## monoclinic ZrGeSi4N8 (Pm), +2% strain applied along the [001] axis
PBE results
longest Ge–neighbour distance in the first coordination sphere: 1.918 Å
mean transverse strain ε_trans: -0.602 %

## monoclinic Pb2Zn2STe3 (Pm)
PBEsol results
mean bond length between the Pb site and its 4 nearest neighbours: 3.103 Å

## rhombohedral PbCdSSe (R3m), P = 4 GPa
LDA (VWN) results
directional harmonic mean hole mass ⟨1/mh*⟩⁻¹: 0.396 mₑ

## HfSnSe4, sheet, cell parameters taken from HfSnS4
PBEsol results
remark: without LO-TO splitting
highest optical phonon frequency at Γ: 243 cm-1

## YCuTi2O6 (Pmn21)
PW91 results
formation enthalpy: -2.8 eV per atom

## trigonal AgAlTe2 (P-3m1), (0001)-plane biaxial strain: +1.5%
PBEsol results
remark: without LO-TO splitting
highest optical phonon frequency at Γ: 271 cm-1

## wurtzite AlSb (P6_3mc), (0001)-plane biaxial strain: +1.2%
PBE results
lattice constant a: 4.447 Å
c-axis length: 7.195 Å
crystal density: 4.008 g/cm³
average nearest-neighbour interatomic distance: 2.710 Å
smallest first-neighbour distance of antimony: 2.710 Å
longest Sb–neighbour distance in the first coordination sphere: 2.717 Å
lab value: unstrained AlSb (zincblende, F-43m): density 4.29 g/cm³ (300 K)

## monoclinic In4Ga2P5As (Pm), (100)-plane biaxial strain: -1%
PET-OMAD-S (machine-learned potential) results
elastic strain energy: 1.400 meV per atom
direction-averaged in-plane stress σip (positive for tension): -0.934 GPa

## orthorhombic Mg3PtSe2Te2 (Pmmm)
PET-OMat-S (machine-learned potential) results
formation enthalpy: -0.6 eV per atom

## orthorhombic TaVO5 (Pmn2_1), cell parameters taken from TaNbO5
SCAN results
me*: 6.95 mₑ

## monoclinic SnSiO4 (C2), (010) in-plane biaxial strain of +3%, no out-of-plane cell relaxation
LDA results
elastic strain energy: 1.529 meV per atom
direction-averaged in-plane stress σip (positive for tension): 0.793 GPa

## YScInN3 (P3m1)
PET-OMAD-S (machine-learned potential) results
bulk elastic modulus: 176 GPa